Computed values

Calculations on C on O's site next to interstitial H in bixbyite In2O3 (space group Ia-3) (net spin 1 μB at charge +2 and 0 μB at charge +1) with DFT-r2SCAN (remark: it has rearranged away from the named sites; one charge is never the lowest (negative U); the host also self-traps holes; from an extrapolated curve; such barriers missed their lab check, and real ones can be far lower) yield a Marcus capture barrier (hole capture at charge +1) of 0.11 eV. Calculations on a Be vacancy (V_Be) in wurtzite BeO (space group P63mc, #186) (net magnetization 2 μB (q = 0), 1 μB (q = -1)) with DFT-r2SCAN (remark: the carrier changes its orbital on the way; such barriers missed their lab check, and real ones can be far lower) yield a Marcus capture barrier (hole capture at charge -1) of 0.09 eV. Calculations on a substitutional Ti impurity at the Hf site adjacent to an interstitial Li atom (Ti_Hf–Li_i) in baddeleyite-type HfO2 (net magnetization 1 μB (q = 0), 2 μB (q = -1)) with HISS (remark: such barriers missed their lab check, and real ones can be far lower) yield a Marcus capture barrier (electron capture at charge 0) of 0.00 eV. With HISS, we obtain for a vacancy of N next to interstitial H in β-Si3N4 (space group P63/m) (on the N site with 3 Si neighbours at a mean 1.74 Å, net spin 0 μB at charge 0 and 1 μB at charge -1, in a metastable form at charge 0) (remark: one charge is never the lowest (negative U); one vibration describes it poorly; such barriers missed their lab check, and real ones can be far lower) a Marcus capture barrier (electron capture at charge 0) of 0.05 eV and a Marcus capture barrier (hole capture at charge -1) of 1.50 eV. Calculations on a substitutional Al impurity at the Ga site adjacent to a Ga vacancy (Al_Ga–V_Ga) in GaN (net magnetization 3 μB (q = 0), 2 μB (q = -1)) with DFT-HSE06 (remark: the spin is unsure; other motions may carry the capture; the carrier moves to other atoms on the way, and a lower barrier may exist; such barriers missed their lab check, and real ones can be far lower) yield a Marcus capture barrier (electron capture at charge 0) of 0.95 eV. Calculations on an interstitial H atom (H_i) in GaP (total spin moment of 0 μB in the +1 charge state and 1 μB in the 0 charge state, with a metastable structure in the 0 charge state) with DD-r2SCAN (remark: one charge is never the lowest (negative U); other motions may carry the capture; such barriers missed their lab check, and real ones can be far lower) yield a Marcus capture barrier (electron capture at charge +1) of 0.10 eV. Calculations on a substitutional S impurity at the O site adjacent to an O vacancy (S_O–V_O) in β-Ga2O3 (O sites: CN = 3 to Ga, d_avg = 1.91 Å, and CN = 3 to Ga, d_avg = 1.91 Å, M = 0 μB (q = +2), 1 μB (q = +1), metastable at q = +2) with HISS (remark: one charge is never the lowest (negative U); one vibration describes it poorly; the host also self-traps holes; from an extrapolated curve; such barriers missed their lab check, and real ones can be far lower) yield a Marcus capture barrier (hole capture at charge +1) of 0.83 eV. With DFT-HSE06, we obtain for a substitutional C impurity at the Al site adjacent to an O vacancy (C_Al–V_O) in alpha-Al2O3 (space group R-3c, #167) (total spin moment of 0 μB in the +3 charge state and 1 μB in the +2 charge state, with a metastable structure in the +2 charge state) (remark: it has rearranged away from the named sites; one charge is never the lowest (negative U); an unsure charge correction; such barriers missed their lab check, and real ones can be far lower) a Marcus capture barrier (electron capture at charge +3) of 0.79 eV, a classical capture barrier from the configuration-coordinate curves (hole capture at charge +2) of 0.80 eV and a Marcus capture barrier (hole capture at charge +2) of 0.77 eV. With HISS, we obtain for a substitutional Ga impurity at the Hf site adjacent to an O vacancy (Ga_Hf–V_O) in ordered Hf0.5Zr0.5O2 (space group Pc, #7) (O site, 2 Hf + 1 Zr neighbours at a mean 2.11 Å, net moment 1 μB at charge +2 and 0 μB at charge +1) (remark: such barriers missed their lab check, and real ones can be far lower) a Marcus capture barrier (electron capture at charge +2) of 2.47 eV. Calculations on Hf on Y's site in cubic Y2O3 (space group Ia-3) (on the Y site with 6 O neighbours at a mean 2.28 Å, net spin 0 μB at charge +1 and 1 μB at charge 0, in a metastable form at charge +1) with DFT-r2SCAN (remark: the host also self-traps holes; from an extrapolated curve; such barriers missed their lab check, and real ones can be far lower) yield a Marcus capture barrier (hole capture at charge 0) of 2.02 eV. Calculations on a substitutional Mn impurity at the Al site (Mn_Al) in AlN (net magnetization 4 μB (q = 0), 5 μB (q = -1)) with DD-r2SCAN (remark: such barriers missed their lab check, and real ones can be far lower) yield a Marcus capture barrier (hole capture at charge -1) of 0.89 eV. Calculations on O on Si's site in diamond cubic Si (space group Fd-3m) (net spin 1 μB at charge +1 and 0 μB at charge 0) with DD-r2SCAN (remark: it has rearranged away from the named sites; a lower electronic state was found; other motions may carry the capture; from an extrapolated curve; such barriers missed their lab check, and real ones can be far lower) yield a Marcus capture barrier (electron capture at charge +1) of 0.26 eV. Calculations on Rh on In's site in zinc-blende InP (space group F-43m) (net spin 0 μB at charge +2 and 1 μB at charge +1) with DFT-HSE06 (remark: such barriers missed their lab check, and real ones can be far lower) yield a Marcus capture barrier (electron capture at charge +2) of 1.38 eV, a classical capture barrier from the configuration-coordinate curves (hole capture at charge +1) of 0.00 eV and a Marcus capture barrier (hole capture at charge +1) of 0.00 eV. Calculations on an interstitial H atom (H_i) in MgO (net magnetization 0 μB (q = +1), 1 μB (q = 0)) with DFT-HSE06 (remark: one charge is never the lowest (negative U); other motions may carry the capture; one vibration describes it poorly; from an extrapolated curve; such barriers missed their lab check, and real ones can be far lower) yield a Marcus capture barrier (hole capture at charge 0) of 0.40 eV. Calculations on Sn on Zn's site in ZnTe (space group F-43m) (net spin 0 μB at charge +2 and 1 μB at charge +1) with DFT-r2SCAN (remark: such barriers missed their lab check, and real ones can be far lower) yield a Marcus capture barrier (electron capture at charge +2) of 1.06 eV, a classical capture barrier from the configuration-coordinate curves (hole capture at charge +1) of 0.02 eV and a Marcus capture barrier (hole capture at charge +1) of 0.01 eV. With DFT-HSE06, we obtain for a substitutional Mg impurity at the Si site adjacent to a substitutional Mg impurity at the Si site (Mg_Si–Mg_Si) in 4H-SiC (hexagonal and quasi-cubic Si sites, net spin 3 μB at charge -1 and 2 μB at charge -2, metastable configuration at charge -2) (remark: the spin is unsure; the pair isn't bound at some charges; the carrier changes its orbital on the way; such barriers missed their lab check, and real ones can be far lower) a Marcus capture barrier (electron capture at charge -1) of 1.98 eV and a Marcus capture barrier (hole capture at charge -2) of 0.39 eV. Calculations on Ir on Ga's site in zinc-blende GaAs (space group F-43m) (net spin 1 μB at charge +1 and 2 μB at charge 0) with DD-r2SCAN (remark: the spin is unsure; such barriers missed their lab check, and real ones can be far lower) yield a Marcus capture barrier (electron capture at charge +1) of 0.85 eV and a Marcus capture barrier (hole capture at charge 0) of 0.32 eV. Calculations on a substitutional Mg impurity at the Zr site (Mg_Zr) in monoclinic ZrO2 (net magnetization 1 μB (q = -1), 0 μB (q = -2)) with DD-r2SCAN (remark: one charge is never the lowest (negative U); from an extrapolated curve; such barriers missed their lab check, and real ones can be far lower) yield a Marcus capture barrier (electron capture at charge -1) of 1.74 eV. With DFT-r2SCAN, we obtain for a substitutional Cl dopant (Cl_C) in cubic diamond (C) (net magnetization 2 μB (q = +1), 3 μB (q = 0)) (remark: the spin is unsure; the carrier changes its orbital on the way; such barriers missed their lab check, and real ones can be far lower) a Marcus capture barrier (electron capture at charge +1) of 0.90 eV and a Marcus capture barrier (hole capture at charge 0) of 0.68 eV. Calculations on a substitutional Cr impurity at the Ti site (Cr_Ti) in anatase (TiO2) (net magnetization 1 μB (q = +1), 2 μB (q = 0)) with DFT-r2SCAN (remark: the host also self-traps holes; such barriers missed their lab check, and real ones can be far lower) yield a Marcus capture barrier (hole capture at charge 0) of 0.00 eV. Calculations on a substitutional W impurity at the In site adjacent to a Ga vacancy (W_In–V_Ga) in ZnGaInO4 (space group P2/m, #10) (ordered-cation cell, In site, coordination number 6 (O), d_avg = 2.19 Å, M = 2 μB (q = +2), M = 1 μB (q = +1)) with DD-r2SCAN (remark: such barriers missed their lab check, and real ones can be far lower) yield a Marcus capture barrier (electron capture at charge +2) of 0.50 eV and a Marcus capture barrier (hole capture at charge +1) of 0.00 eV. With DFT-r2SCAN, we obtain for an O vacancy (V_O) in ZrSiO4 (space group I41/amd, #141) (net magnetization 0 μB (q = +2), 1 μB (q = +1)) (remark: one charge is never the lowest (negative U); other motions may carry the capture; one vibration describes it poorly; such barriers missed their lab check, and real ones can be far lower) a Marcus capture barrier (electron capture at charge +2) of 0.02 eV. Calculations on a substitutional Cd impurity at the Ti site (Cd_Ti) in antiferrodistortive TiSrO3 (total spin moment of 1 μB in the +1 charge state and 0 μB in the 0 charge state, with a metastable structure in the 0 charge state) with HISS (remark: depends on the cell's size; may include a distortion of the host itself; from an extrapolated curve; such barriers missed their lab check, and real ones can be far lower) yield a Marcus capture barrier (electron capture at charge +1) of 0.46 eV, a classical capture barrier from the configuration-coordinate curves (hole capture at charge 0) of 0.08 eV and a Marcus capture barrier (hole capture at charge 0) of 0.09 eV. Calculations on a substitutional B impurity at the Si site adjacent to an interstitial Cu atom (B_Si–Cu_i) in alpha-quartz SiO2 (space group P3221, #154) (total spin moment of 1 μB in the -1 charge state and 0 μB in the -2 charge state, with a metastable structure in the -1 charge state) with DD-r2SCAN (remark: it has rearranged away from the named sites; one charge is never the lowest (negative U); such barriers missed their lab check, and real ones can be far lower) yield a Marcus capture barrier (electron capture at charge -1) of 1.45 eV.